Simulation summary

Within optB88-vdW//rev-vdW-DF2, the bond scission step AlH(CH₃)₂* → Al(CH₃)₂* + H* on the Al/Rh-terminated (110) facet of RhAl at an initial coverage of 11.9 F* per nm² (1.01 nm² cell) (remark: this method puts whole depositions too far uphill; the surface itself rearranges; an adsorbed state may be short-lived; it may split as it lands; the layer rearranges into a lower form than its reference; the layer has a lower arrangement that the search missed; may include a further rebuilding of the surface) is found to have a ΔE_rxn (species adsorbed separately) of -0.50 eV.
Within r2SCAN+rVV10//rev-vdW-DF2, the elementary step HCHO* → CH₂* + O* on CH₂CHCH₂-covered Rh(111) with 3.0 preadsorbed CH₂CHCH₂ per nm² (1.01 nm² cell) (remark: not checked against measurements; the slab's lower magnetic state isn't used) is found to have a ΔE_rxn (species adsorbed separately) of -0.31 eV.
Within r2SCAN+rVV10//rev-vdW-DF2, the splitting of surface-bound HCOOH into surface-bound HCOO and H on the ruthenium (0001) surface already carrying 1.9 cyclopentadienyl ligands per square nanometer (1.59 nm² cell) (remark: not checked against measurements) is found to have a ΔE_rxn (species adsorbed separately) of -1.57 eV.
The etch step (*NH)2(*O)Si(OH) + H2O(g) → (*NH)(*O)Si(OH)2 + *NH2 (H2O breaking the Si-N back bond, with a neighbouring group of the surface as the proton's relay) on amorphous Si2N2O with 1.7 NH2, 3.4 OH and 3.4 NH per nm² (at the Si that starts bonded to O at 1.62, O at 1.66, N at 1.70 and N at 1.73 Å, whose 1.73 Å bond breaks, 1.18 nm² cell) was studied in rev-vdW-DF2//r2SCAN+rVV10 (remark: not checked against measurements; its edge-sharing tetrahedra may be unusually reactive; one patch of a glass that a learned potential made; one site of one small amorphous model; the surface is metastable, as it has a lower form), where its energy change on forming the product from the separated reactants equals -0.66 eV.
the reaction Ir(CH2CH)(acac)* → Ir(CH2CH)* + acac* on Ir(100) (acac: acetylacetonate) was studied in rev-vdW-DF2 (remark: this method puts whole depositions too far uphill), where its ΔE_rxn (species adsorbed separately) equals 0.05 eV.
The reaction O-WCl4* + N2H4 → O-WCl3(NHNH2)* + HCl (co-reactant's ligand exchange; following O-H* + WCl5 → O-WCl4* + HCl; the grafted W is bonded to one O and one OH of the surface) on α-cristobalite SiO₂(101) terminated by 4.9 non-geminal single silanol groups per nm² (1.63 nm² cell) was studied in r2SCAN+rVV10 (remark: not checked against measurements; other bonds change too), where its reaction energy from separated reactants to separated products equals 0.02 eV, its reaction energy excluding product desorption (separated reactants to adsorbed products) equals -0.75 eV and its desorption energy of the gaseous product equals 0.77 eV.
bond cleavage in adsorbed AlH₃(N(CH₃)₃) yielding the adsorbates AlH₃ and N(CH₃)₃ on aluminum-terminated Ni₂Al₃(101̄1) was studied in RPBE//rev-vdW-DF2 (remark: this method puts whole depositions too far uphill), where its ΔE_rxn (species adsorbed separately) equals 0.14 eV.
Within r2SCAN+rVV10//rev-vdW-DF2, the reaction SiHF₃* → SiF₃* + H* on Si-terminated ZrSi₂(021) (axes c < a < b) (remark: not checked against measurements) is found to have a ΔE_rxn (species adsorbed separately) of -1.34 eV.
Within r2SCAN on r2SCAN+rVV10 geometries, the reaction Y-O + H2 → Y-H + H-O of one molecule with one Y-O bond in vitreous Y₂O₃ (at one 2.29 Å bond picked for a low transition state, with the attacked Y bonded to 6 O, and the leaving O to 3 Y at angles of 104° and 151° to the bond) (remark: the same calculation in r2SCAN+rVV10 missed its lab check on reaction energies; a learned potential made the glass; other bonds change too; the search is unsure in glasses with a metal; the attacked bond doesn't fully break) is found to have a product-state energy with the free molecule plus empty glass as the zero of energy (negative = more stable) of 0.08 eV.
the reaction acac* → CH3C(CH)O* + CH3CO* on Al-terminated NiAl(100) (acac: acetylacetonate) was studied in RPBE//rev-vdW-DF2 (remark: not checked against measurements), where its ΔE_rxn (species adsorbed separately) equals -0.87 eV.
Within rev-vdW-DF2 on r2SCAN+rVV10 geometries, the reaction Si-O + HCl → Si-Cl + H-O of one molecule with one Si-O bond in SiOCN (amorphous, 11 at% H, model formula Si₄₀O₄₀N₁₈C₁₀H₁₄) (at one 1.66 Å bond picked as typical, with the attacked Si bonded to 2 O, 1 N and 1 C, and the leaving O to 2 Si at an angle of 120° to the bond) (remark: the same calculation in r2SCAN+rVV10 missed its lab check on reaction energies; the glass is a bond-switching model) is found to have a product-state energy with the free molecule plus empty glass as the zero of energy (negative = more stable) of 1.93 eV.
Within rev-vdW-DF2, SiClCH3* dissociation into CH3* and SiCl* on the Co/Si-terminated CoSi2(110) surface (remark: not checked against measurements) is found to have a ΔE_rxn (species adsorbed separately) of -0.17 eV.
Within rev-vdW-DF2 on r2SCAN+rVV10 geometries, the reaction S-S + NH3 → S-NH2 + H-S of one molecule with one S-S bond in vitreous GeS₂ (mean over 3 typical bonds) (remark: the same calculation in r2SCAN+rVV10 missed its lab check on reaction energies; a learned potential made the glass; many such bonds gave no path; at some sites it includes a lasting rearrangement of the glass) is found to have a product-state energy with the free molecule plus empty glass as the zero of energy (negative = more stable) of 0.38 eV.
the reaction Si3H8* → SiH3SiHSiH3* + H* on Mo/Si-terminated tetragonal MoSi2(110) was studied in rev-vdW-DF2 (remark: not checked against measurements; an adsorbate has partly split), where its ΔE_rxn (species adsorbed separately) equals -0.13 eV.
Within optB88-vdW//rev-vdW-DF2, the reaction TiCpCl3* + SiCl3* → TiCpCl2* + SiCl4* on Si-terminated C49-TiSi2(021) (axes a < c < b) (remark: this method puts whole depositions too far uphill; an adsorbed state has a lower form, perhaps behind a barrier; the surface itself rearranges) is found to have a ΔE_rxn (species adsorbed separately) of -0.73 eV.
Within optB88-vdW//rev-vdW-DF2, the step BH₃* + Br* → BH₂* + HBr* on Mo(321) with a preadsorbed Br coverage of 6.3 nm⁻² (1.11 nm² cell) (remark: not checked against measurements) is found to have a ΔE_rxn (species adsorbed separately) of 1.43 eV.
Within rev-vdW-DF2, the reaction Al(CH3CH(CH2)CH3)* + H* → Al* + CH3CH(CH3)CH3* on Al/Ru-terminated RuAl(110) (remark: this method puts whole depositions too far uphill) is found to have a ΔE_rxn (species adsorbed separately) of 0.24 eV.
Within optB88-vdW//rev-vdW-DF2, the reaction Sc(N(CH3)2)* → Sc* + N(CH3)2* on Sc/Si-terminated ScSi(010) (axes c < a < b) (remark: this method puts whole depositions too far uphill) is found to have a ΔE_rxn (species adsorbed separately) of 0.84 eV.
the reaction Ni(iPr-dad)2* → Ni(CH3CH(CH3)NCHCHNC(CH3)CH3)(iPr-dad)* + H* on Ni/Si-terminated NiSi(010) (axes b < a < c) (iPr-dad: 1,4-diisopropyl-1,4-diazabutadiene) was studied in rev-vdW-DF2 (remark: this method puts whole depositions too far uphill), where its ΔE_rxn (species adsorbed separately) equals -0.85 eV.
the reaction HfH(cyclo[CCHCHCHCH])Cp(NH)Cl* → HfH(cyclo[CCHCHCHCH])CpCl* + NH* on Hf/N-terminated HfN(100) was studied in r2SCAN+rVV10//rev-vdW-DF2 (remark: this method puts whole depositions too far uphill), where its ΔE_rxn (species adsorbed separately) equals 1.40 eV.
Within PBE0-D3(BJ) on r2SCAN+rVV10 geometries, the reaction Nb-O + HBr → Nb-Br + H-O of one molecule with one Nb-O bond in vitreous Nb₂O₅ (lowest found in a search over such bonds) (remark: the same calculation in r2SCAN+rVV10 missed its lab check on reaction energies; a learned potential made the glass; the search is unsure in glasses with a metal; the attacked bond doesn't fully break) is found to have a product-state energy with the free molecule plus empty glass as the zero of energy (negative = more stable) of -1.08 eV.
the Al(CH₃)₃F* → Al(CH₃)₂F* + CH₃* step on Al-terminated D0₂₃ ZrAl₃(110) was studied in optB88-vdW//rev-vdW-DF2 (remark: this method puts whole depositions too far uphill), where its ΔE_rxn (species adsorbed separately) equals -0.41 eV.
Within r2SCAN+rVV10, the etch step Cl(g) → Cl (on the site's own Si), with the surface's Si-Si and Si-Si (the named bond) parted, and Si-Cl formed (the first reaction of Cl• near the Si-Si back bond of (*Si)2SiCl2; once the site has reacted with 1 Cl2) on Si(111), with one Cl on each top Si atom (1.15 nm² cell) (remark: not checked against measurements; an adsorbed atom starts beneath the surface; includes the strain of a crowded layer; its electronic state is in doubt; without the halogen atom's spin-orbit coupling) is found to have an energy of the product relative to the separated reactants of -2.64 eV.
CH₃F(a) → CH₃(a) + F(a) on the Pt(111) facet was studied in r2SCAN+rVV10//rev-vdW-DF2 (remark: not checked against measurements), where its ΔE_rxn (species adsorbed separately) equals -0.12 eV.